{"compound": "hexagonal CaZnGe", "space_group": "P63/mmc", "method": "r2SCAN", "ρ [g cm⁻³]": 4.57, "energy relative to competing phases [meV/atom]": -71, "crystal binding energy relative to isolated atoms [eV/atom]": 3.10, "density of states at the Fermi level [per eV per atom]": 0.09}
{"compound": "Nb5GeB2", "space_group": "I4/mcm", "system": "(102) surface", "method": "r2SCAN", "WF [eV]": 4.01}
{"compound": "CaGa10O16", "space_group": "R3m", "system": "(10-11) surface", "method": "r2SCAN", "surface energy [J m-2]": 1.09}
{"compound": "monoclinic CuHg2InSe4", "space_group": "Cm", "method": "r²SCAN+rVV10", "bulk modulus B [GPa]": 54}
{"compound": "monoclinic HgBe2Te3", "space_group": "Cc", "method": "phonons at Γ and the response to a field (r²SCAN)", "static dielectric constant used in AMSET": 12.2, "effective polar optical phonon energy [meV]": 16}
{"compound": "tetragonal ZnCN2", "space_group": "I-42d", "method": "Meep, on r²SCAN with the gap of HSE06", "flat-lens zone efficiency η under 532 nm illumination [%]": 20.2}
{"compound": "orthorhombic TiVW2(012) slab", "space_group": "Immm", "method": "r2SCAN", "WF [eV]": 3.75}
{"compound": "trigonal SrCo2(PO4)2", "space_group": "P-3", "system": "gap: own, wavelength: 589, thickness: 500", "method": "r²SCAN+U with independent particles and r²SCAN+U's gap, at long wavelengths", "independent-particle refractive index in the long-wavelength limit": 1.658, "long-wavelength birefringence in the independent-particle approximation": 0.010}
{"compound": "La3Ag11", "space_group": "Immm", "method": "r²SCAN+rVV10, from the optical spectrum", "Drude plasma frequency [eV]": 3.56}
{"compound": "Zn4SeS3", "space_group": "R3m", "method": "strained cells' levels (r²SCAN, without spin-orbit coupling)", "electron DP constant [eV]": 6.6}
{"compound": "Pd3P", "space_group": "Pnma", "method": "PBEsol", "e-ph-limited resistivity at 300 K, minimised over current direction [μΩ-cm]": 32.51, "ρ_max/ρ_min over crystal directions": 1.17, "ρ_ph(77 K) from Ziman's resistivity formula [μΩ-cm]": 6.97, "temperature coefficient of the phonon-limited resistivity at 300 K [% per K]": 0.354, "electron mean free time in the Drude model at 300 K [fs]": 9.6, "ħω_p (PBEsol) [eV]": 3.78}
{"compound": "cubic ZnSc2O4", "space_group": "Fd-3m", "method": "HSE06", "calculated band gap E_g [eV]": 4.88}
{"compound": "orthorhombic NaInSn2", "space_group": "P212121", "system": "temperature: 300, bands: hse06, carriers: electrons, doping: 19", "method": "AMSET without the carriers' screening of phonons (r²SCAN's bands fitted to HSE06's, with spin-orbit coupling)", "AMSET electron drift mobility at T = 300 K [cm2/V·s]": 2039, "AMSET electron mobility along the second-best axis at 300 K [cm2/V·s]": 2158, "relative contribution of polar optical phonons to electron scattering in the pure crystal at 300 K [%]": 94, "inverse electron lifetime due to polar phonons in the impurity-free crystal at 300 K [per ps]": 8.2, "electron drift mobility μ computed using AMSET at a carrier density of 10¹⁹ cm⁻³ and 300 K [cm2/V·s]": 1179, "n-type electrical conductivity from AMSET at a carrier density of 10¹⁹ cm⁻³ and T = 300 K [S/cm]": 1889}
{"compound": "orthorhombic Y11Ag4In9(100) slab", "space_group": "Cmmm", "method": "r2SCAN", "surface energy [J m-2]": 1.21}
{"compound": "orthorhombic AgInSnS4", "space_group": "Imma", "method": "r²SCAN+rVV10", "mean atomic volume [Å^3/atom]": 22.3}
{"compound": "hexagonal Hf3C2As", "space_group": "P63/mmc", "system": "wavelength: 550, thickness: 10", "method": "r2SCAN", "minimum plasma frequency over polarization directions [eV]": 2.13, "middle principal plasma frequency normalised by the highest": 1, "reflectivity at 550 nm [%]": 58, "−ε′/ε″ (550 nm)": 0.14, "L* value": 79, "CIE a*": -5}